Relaxed structures from a DFT study of a recoiling B atom in BN (F-43m); bonded to 4 N, 184-atom cell at 0 K, 53° from pointing at a bonded neighbour, on a line that passes 0.2 Å from the B atom 3.6 Å ahead

They can include metastable forms, forms that only their symmetry keeps from distorting, and reference structures, such as a clean host or a free molecule. Many lattices were held, and may come from another functional. Learned potentials proposed many of the starting structures, and made any amorphous part.

A supercell (92 B and 92 N atoms), relaxed in r2SCAN:
184
Lattice="-9.0221 3.6089 5.4133 1.8044 1.8044 10.8266 0 10.8266 3.6089" pbc="T T T"
B 0 0 0
B 0 1.804 1.804
B 0 5.413 1.804
N -0.902 0.902 2.707
N -2.707 2.707 2.707
N -0.902 4.511 2.707
B -1.804 1.804 3.609
B -3.609 3.609 3.609
B 0 3.609 3.609
B -1.804 5.413 3.609
B 0 7.218 3.609
N -4.511 2.707 4.511
N -0.902 2.707 4.511
N -6.315 4.511 4.511
N -2.707 4.511 4.511
N -4.511 6.316 4.511
N -0.902 6.315 4.511
N -2.707 8.12 4.511
N -0.902 9.924 4.511
B 0 1.804 5.413
B -5.413 3.609 5.413
B -1.804 3.609 5.413
B -7.218 5.413 5.413
B -3.609 5.413 5.413
B 0 5.413 5.413
B -5.413 7.218 5.413
B -1.804 7.218 5.413
B -3.609 9.022 5.413
B 0 9.022 5.413
B -1.804 10.827 5.413
N -2.707 2.707 6.315
N 0.902 2.707 6.316
N -8.12 4.511 6.315
N -4.511 4.511 6.316
N -0.902 4.511 6.315
N -6.316 6.315 6.315
N -2.707 6.315 6.316
N -4.511 8.12 6.316
N -0.902 8.12 6.316
N -6.315 9.924 6.316
N -2.707 9.924 6.315
N -4.511 11.729 6.316
B -7.218 3.609 7.218
B -3.609 3.609 7.218
B 0 3.609 7.218
B -5.413 5.413 7.218
B -1.804 5.413 7.218
B -7.218 7.218 7.218
B -3.609 7.218 7.218
B 0 7.218 7.218
B -5.413 9.022 7.218
B -1.804 9.022 7.218
B -7.218 10.827 7.218
B -3.609 10.827 7.218
B 0 10.827 7.218
B -5.413 12.631 7.218
N -0.902 2.707 8.12
N -6.315 4.511 8.12
N -2.707 4.511 8.12
N 0.902 4.511 8.12
N -8.12 6.315 8.12
N -4.511 6.315 8.12
N -0.902 6.315 8.12
N -6.315 8.12 8.12
N -2.707 8.12 8.12
N 0.902 8.12 8.12
N -8.12 9.924 8.12
N -4.511 9.924 8.12
N -0.902 9.924 8.12
N -6.315 11.729 8.12
N -2.707 11.729 8.12
B -5.413 3.609 9.022
B -1.804 3.609 9.022
B -7.218 5.413 9.022
B -3.609 5.413 9.022
B 0 5.413 9.022
B -5.413 7.218 9.022
B -1.804 7.218 9.022
B -7.218 9.022 9.022
B -3.609 9.022 9.022
B 0 9.022 9.022
B -5.413 10.827 9.022
B -1.804 10.827 9.022
B -7.218 12.631 9.022
B -3.609 12.631 9.022
N 0.902 2.707 9.924
N -8.12 4.511 9.924
N -4.511 4.511 9.924
N -0.902 4.511 9.924
N -6.315 6.315 9.924
N -2.707 6.315 9.924
N 0.902 6.315 9.924
N -8.12 8.12 9.924
N -4.511 8.12 9.924
N -0.902 8.12 9.924
N -6.315 9.924 9.924
N -2.707 9.924 9.924
N 0.902 9.924 9.924
N -8.12 11.729 9.924
N -4.511 11.729 9.924
N -0.902 11.729 9.924
N -6.315 13.533 9.924
B -3.609 3.609 10.827
B 0 3.609 10.827
B -5.413 5.413 10.827
B -1.804 5.413 10.827
B -7.218 7.218 10.827
B -3.609 7.218 10.827
B 0 7.218 10.827
B -5.413 9.022 10.827
B -1.804 9.022 10.827
B -7.218 10.827 10.827
B -3.609 10.827 10.827
B 0 10.827 10.827
B -5.413 12.631 10.827
B -1.804 12.631 10.827
N -6.316 4.511 11.729
N -2.707 4.511 11.729
N 0.902 4.511 11.729
N -4.511 6.315 11.729
N -0.902 6.315 11.729
N -6.316 8.12 11.729
N -2.707 8.12 11.729
N 0.902 8.12 11.729
N -8.12 9.924 11.729
N -4.511 9.924 11.729
N -0.902 9.924 11.729
N -6.316 11.729 11.729
N -2.707 11.729 11.729
N 0.902 11.729 11.729
N -8.12 13.533 11.729
N -4.511 13.533 11.729
B -1.804 3.609 12.631
B -7.218 5.413 12.631
B -3.609 5.413 12.631
B 0 5.413 12.631
B -5.413 7.218 12.631
B -1.804 7.218 12.631
B -7.218 9.022 12.631
B -3.609 9.022 12.631
B 0 9.022 12.631
B -5.413 10.827 12.631
B -1.804 10.827 12.631
B -7.218 12.631 12.631
B -3.609 12.631 12.631
B 0 12.631 12.631
N -4.511 4.511 13.533
N -6.316 6.315 13.533
N -2.707 6.315 13.533
N -4.511 8.12 13.533
N -0.902 8.12 13.533
N -6.315 9.924 13.533
N -2.707 9.924 13.533
N 0.902 9.924 13.533
N -4.511 11.729 13.533
N -0.902 11.729 13.533
N -6.316 13.533 13.533
N -2.707 13.533 13.533
B -5.413 5.413 14.435
B -7.218 7.218 14.435
B -3.609 7.218 14.435
B -5.413 9.022 14.435
B -1.804 9.022 14.435
B -7.218 10.827 14.435
B -3.609 10.827 14.435
B 0 10.827 14.435
B -5.413 12.631 14.435
B -1.804 12.631 14.435
B -7.218 14.435 14.435
N -6.315 8.12 15.338
N -4.511 9.924 15.338
N -6.315 11.729 15.338
N -2.707 11.729 15.338
N -4.511 13.533 15.338
N -0.902 13.533 15.338
B -7.218 9.022 16.24
B -5.413 10.827 16.24
B -7.218 12.631 16.24
B -3.609 12.631 16.24
B -5.413 14.435 16.24
N -6.316 9.924 17.142
N -6.315 13.533 17.142
B -7.218 14.435 18.044
N -6.316 15.338 18.946

A supercell after a recoil (92 B and 92 N atoms), relaxed in r2SCAN:
184
Lattice="-9.0221 3.6089 5.4133 1.8044 1.8044 10.8266 0 10.8266 3.6089" pbc="T T T"
B 0.117 1.776 1.765
N -0.808 0.903 2.705
N -2.604 2.697 2.678
N -0.81 4.517 2.703
B -3.516 3.595 3.446
B -1.651 5.477 3.541
B -1.693 1.786 3.582
B 0.12 3.623 3.599
B 0.101 7.248 3.59
N -4.386 2.726 4.522
N -0.795 2.707 4.505
N -6.246 4.507 4.505
N -2.644 4.483 4.529
N -4.431 6.32 4.504
N -0.816 6.316 4.501
N -2.636 8.098 4.509
N -0.884 9.852 4.578
B 0.117 1.799 5.417
B -5.504 3.611 5.408
B -3.539 3.609 5.399
B -1.571 3.613 5.406
B -7.196 5.39 5.448
B 0.11 5.438 5.401
B -3.526 5.561 5.413
B -5.337 7.237 5.425
B -1.708 7.248 5.404
B -3.51 9.02 5.41
B 0.053 9.067 5.367
B -1.674 10.79 5.366
N -2.656 2.744 6.269
N -4.393 4.487 6.284
N -0.802 4.524 6.306
N -6.204 6.339 6.323
N -2.621 6.328 6.318
N -4.421 8.123 6.317
N -0.818 8.103 6.329
N -6.219 9.913 6.301
N -2.636 9.915 6.33
N -4.413 11.719 6.302
N -7.962 4.594 6.391
B -5.387 12.555 7.134
B 0.11 3.61 7.227
B -7.194 3.652 7.188
B -1.711 5.425 7.22
B -7.134 7.229 7.224
B -3.527 7.242 7.228
B 0.083 7.225 7.208
B -8.917 9.033 7.198
B -5.324 9.02 7.214
B -1.717 9.02 7.207
B -7.128 10.82 7.193
B -3.521 10.792 7.198
B 0.09 10.829 7.199
B -5.395 5.486 7.285
B -3.523 3.615 7.356
N -0.838 2.715 8.083
N -6.201 4.525 8.141
N -2.622 4.521 8.128
N 0.989 4.535 8.091
N -8.024 6.348 8.142
N -4.422 6.322 8.123
N -0.821 6.315 8.113
N -6.222 8.13 8.124
N -2.621 8.119 8.126
N -8.023 9.927 8.109
N -4.419 9.914 8.122
N -0.811 9.923 8.118
N -6.196 11.704 8.101
N -2.609 11.71 8.111
B -5.333 3.626 9.041
B -1.697 3.605 9.032
B -7.132 5.431 9.029
B -3.526 5.428 9.042
B 0.089 5.408 9.012
B -5.332 7.234 9.037
B -1.715 7.22 9.02
B -7.125 9.034 9.018
B -3.518 9.018 9.023
B 0.096 9.023 9.012
B -5.333 10.804 9.002
B -1.697 10.804 9.021
B -3.519 12.482 9.007
B -7.189 12.658 8.972
N 0.921 2.782 9.841
N -8.026 4.516 9.925
N -4.414 4.514 9.93
N -0.83 4.531 9.911
N -6.221 6.325 9.933
N -2.623 6.324 9.924
N 0.992 6.318 9.911
N -8.025 8.135 9.927
N -4.42 8.124 9.929
N -0.809 8.121 9.918
N -6.225 9.929 9.92
N -2.61 9.921 9.925
N 0.997 9.925 9.916
N -8.035 11.734 9.907
N -4.42 11.714 9.921
N -0.81 11.731 9.922
N -6.244 13.535 9.917
B -3.51 3.6 10.818
B 0.132 3.569 10.784
B -5.325 5.414 10.834
B -1.709 5.409 10.806
B -7.121 7.225 10.833
B -3.521 7.218 10.827
B 0.1 7.218 10.812
B -5.327 9.024 10.829
B -1.701 9.02 10.826
B -7.14 10.847 10.806
B -3.51 10.808 10.833
B 0.12 10.826 10.841
B -5.345 12.637 10.817
B -1.639 12.571 10.89
N -6.22 4.508 11.722
N -2.606 4.504 11.71
N 1.001 4.514 11.715
N -8.025 6.319 11.725
N -4.418 6.312 11.727
N -0.806 6.316 11.716
N -6.222 8.123 11.728
N -2.61 8.12 11.727
N 0.999 8.121 11.718
N -8.029 9.94 11.714
N -4.415 9.923 11.727
N -0.801 9.924 11.728
N -6.224 11.739 11.715
N -2.608 11.73 11.721
N 1.004 11.731 11.724
N -8.037 13.546 11.723
N -4.422 13.533 11.737
B -1.7 3.58 12.586
B -7.122 5.41 12.643
B -3.523 5.391 12.6
B 0.115 5.406 12.588
B -5.334 7.204 12.643
B -1.701 7.222 12.605
B -7.135 9.028 12.622
B -3.515 9.017 12.634
B 0.118 9.044 12.624
B -5.326 10.826 12.625
B -1.685 10.826 12.648
B -7.141 12.646 12.611
B -3.508 12.622 12.644
B 0.153 12.648 12.682
N -4.392 4.496 13.499
N -6.229 6.307 13.527
N -2.614 6.311 13.51
N -4.418 8.111 13.535
N -0.806 8.116 13.529
N -6.224 9.925 13.521
N -2.611 9.921 13.528
N 1.003 9.926 13.527
N -8.03 11.732 13.522
N -4.416 11.724 13.523
N -0.803 11.73 13.532
N -6.224 13.536 13.526
N -2.611 13.529 13.524
B -3.541 7.208 14.436
B -5.337 9.01 14.44
B -1.707 9.038 14.431
B -7.128 10.824 14.421
B -3.514 10.822 14.433
B -5.323 12.626 14.424
B -1.689 12.622 14.43
B -7.125 14.437 14.432
B -5.385 5.37 14.452
B -7.162 7.181 14.466
B 0.137 10.869 14.462
N -6.231 8.122 15.337
N -4.421 9.921 15.332
N -6.222 11.72 15.319
N -2.612 11.72 15.329
N -4.413 13.522 15.318
N -0.806 13.522 15.322
B -7.129 9.01 16.228
B -5.325 10.822 16.228
B -7.114 12.628 16.225
B -3.518 12.611 16.216
B -5.326 14.418 16.223
N -6.222 9.928 17.136
N -6.215 13.505 17.106
B -7.091 14.465 18.066
N -6.151 15.256 18.857
